{"compound": "YbZnPb", "space_group": "P63mc", "method": "r2SCAN", "interband ε2 (3 eV)": 16, "interband ε2 (5 eV)": 5.8}
{"compound": "monoclinic Nb4Zn", "space_group": "C2/m", "method": "r2SCAN", "electrons per atom (filled shells, Nb 4d)": 4.3, "band centre from the Fermi level (filled shells, Nb 4d) [eV]": -1.80, "electrons per atom (filled shells, Zn 3d)": 9.9, "band centre from the Fermi level (filled shells, Zn 3d) [eV]": -7.14}
{"compound": "monoclinic MnSb2S4", "method": "r2SCAN+rVV10", "gap slope with pressure [meV/GPa]": -92.7, "computed gap slope with log volume [eV]": 2.25, "computed least direct gap slope with log volume [eV]": 0.67, "log moment slope with log volume": 0.05, "hydrostatic bulk modulus [GPa]": 24.3}
{"compound": "monoclinic Y4NiCu3", "space_group": "Pm", "method": "r2SCAN", "shear modulus [GPa]": 27.5, "Young's modulus [GPa]": 73.6, "Poisson ratio": 0.34, "density [g/cm³]": 5.95, "hydrostatic bulk modulus [GPa]": 74.8, "universal anisotropy index": 0.17}